First-principles data

r2SCAN+rVV10 gives a ferroelectric Pca2_1 Hf<sub>0.5</sub>Zr<sub>0.5</sub>O<sub>2</sub>(001) film sandwiched between W(110) electrodes under short-circuit conditions (8 cation planes thick, ordered alloy, bcc W strained to fit the film, abrupt single-domain model, polarization counted from cubic fluorite, with 1/2 O removed and 1/2 N added for each outermost cation at its top interface, polarized toward the top interface) (remark: not checked against measurements; includes any change in the interface's reconstruction) an energy change from the stoichiometric interface (relative to O2 and N2 at 0 K, uncorrected) of 2.11 eV per O replaced.

LDA on r2SCAN+rVV10 geometries gives a ferroelectric Pca2_1 Hf<sub>0.5</sub>Zr<sub>0.5</sub>O<sub>2</sub>(111) film sandwiched between Ru(0001) electrodes under short-circuit conditions (6 cation planes thick, ordered alloy, hcp Ru strained to fit the film, abrupt single-domain model, polarization counted from cubic fluorite, with 1/2 O removed and 1/2 F added for each outermost cation at its top interface, polarized away from the top interface) (remark: not checked against measurements; includes any change in the interface's reconstruction) an energy change from the stoichiometric interface (relative to O2 and F2 at 0 K, uncorrected) of 0.09 eV per O replaced.

LDA on r2SCAN+rVV10 geometries gives a ferroelectric Pca2_1 Hf<sub>0.5</sub>Zr<sub>0.5</sub>O<sub>2</sub>(001) film sandwiched between Mo(110) electrodes under short-circuit conditions (8 cation planes thick, ordered alloy, bcc Mo strained to fit the film, abrupt single-domain model, polarization counted from cubic fluorite, with 1/2 O removed and 1/2 F added for each outermost cation at its top interface, polarized toward the top interface) (remark: not checked against measurements; includes any change in the interface's reconstruction) an energy change from the stoichiometric interface (relative to O2 and F2 at 0 K, uncorrected) of 0.35 eV per O replaced.